DFT results

crystal, symmetry, system, functional, remark, result
diamond-cubic Ge, -, W on a lattice site (W_Ge), HSE, "an unsure finite-size correction; spin-orbit coupling matters here, and is left out; less sure for a partly filled d or f shell; a charge may not be stable; this method missed its lab check", E(0/1-) - E_VBM 0.70 eV; E_CBM - E(0/1-) 0.06 eV
monoclinic ZrO2, P21/c, "F migration by the vacancy mechanism, path: the lowest for long-range travel within one plane, on O's site, paired with a vacancy of O, charge +3", HSE, the pair may not be bound; a rival form or path lies close; not checked against measurements, "lowest eigenvalue of the saddle-point elastic dipole tensor relative to the orientation-averaged ground state (positive for lattice expansion) -8.1 eV; ΔP2 (ΔP1 ≤ ΔP2 ≤ ΔP3), principal values of the saddle-point elastic dipole minus the orientation-averaged ground-state dipole, positive = expansive -1.6 eV; largest principal value of the saddle-point elastic dipole tensor relative to the orientationally averaged ground-state dipole tensor (positive for lattice expansion) 2.8 eV"
bare Cu(111), -, "reaction C5H7O2* + NH3 → Hacac + NH2* at a full inhibitor layer of acetylacetone (enol) (bound by Hacac → C5H7O2* + ½ H2; 2.7 per nm²), 1.48 nm² cell", rev-vdW-DF2//r²SCAN+rVV10, r2SCAN+rVV10 missed its lab check on layers' densities and losses; other bonds change too, saddle-point energy relative to the isolated reactants 0.28 eV; ΔEr for forming the adsorbed products from the non-interacting reactants 0.13 eV; ΔEr for non-interacting reactants going to non-interacting products 0.57 eV; energy required to desorb the gaseous product 0.44 eV
reaction RhCp(CO)2* → Rh(cyclo[CCHCHCHCH])(CO)2* + H* on Rh(111) precovered with 1.3 (Cp) per nm², -, surface cell area 1.57 nm², rev-vdW-DF2, "this method missed its lab check on clean surfaces' barriers; the barrier may be too high, as the path starts above the reactants' lowest state; the clean surface's value is doubtful", "coverage-induced shift of the transition-state energy from its clean-surface value, both relative to the gas phase 0.04 eV"
low-density non-crystalline InGaZnO₄ (mass density 5.24 g/cm³), -, "In atom (bonded to 5 O; 3.67 Å from the defect) at interstitial H (charge -1; as a hydroxyl; nearest metals Ga at 2.4 Å, Zn at 2.5 Å, Ga at 3.1 Å, Ga at 3.6 Å and Zn at 3.6 Å)", LAK on r²SCAN geometries, "such values missed their lab check, which had only other elements; a learned potential made the glass; it may ionize in a larger cell; metals trap two of the electrons, and in HSE06 such forms are almost never as stable as charge +1; includes a lasting rearrangement of the glass", indium-115 quadrupolar coupling C_Q -139 MHz
ZrN, Fm-3m, "Pt migration by the vacancy mechanism, on N's site, paired with a vacancy of N", r²SCAN, this method missed its lab check, Ea for diffusion at constant cv 3.39 eV
an O vacancy near the interface of amorphous HfO2 on amorphous InGaZn4O7, -, "5.5 Å into the amorphous HfO2 from interface 2, total charge +2, reaction: H in the O vacancy + H on a nearby anion → the vacancy + H2", HISS, "one path at one site in one model; the H2 is bound to the site; more than one step, with one saddle converged; the reactants have a lower arrangement; not checked against measurements", activation barrier in the forward direction 1.89 eV
amorphous In-Ga-Zn oxide (In:Ga:Zn = 10:1:1), -, "O atom (bonded to 3 In; 2.93 Å from the defect) at interstitial H (charge -1; as a hydroxyl; nearest metals In at 2.6 Å, Zn at 2.6 Å, In at 2.7 Å, In at 2.8 Å and Zn at 2.9 Å)", HSE06 on r²SCAN geometries, "such values missed their lab check; a learned potential made the glass; it may ionize in a larger cell; metals trap two of the electrons, and in HSE06 such forms are almost never as stable as charge +1; the sign means little, as η is near 1", ¹⁷O quadrupole coupling C_Q (eQV_zz/h) 3.42 MHz